am-InGaZnO4, O atom (bonded to 2 In, 1 Ga and 1 Zn; 2.67 Å from the defect) at interstitial H (charge -1; as H on metal; nearest metals Zn at 1.7 Å, Zn at 1.8 Å, In at 2.2 Å, Zn at 2.5 Å and In at 3.2 Å) by r2SCAN (remark: not checked against measurements; a learned potential made the glass; usually not the lowest form at this charge; without the cell's charged background, about 0.2 eV higher per unit of positive charge; with the core hole its sign may differ) => initial-state O 1s core-level shift (CLS) from the mean O binding energy in the defect-free film 0.41 eV, O 1s binding energy shift in the initial-state approximation, relative to the same atom without the defect -0.10 eV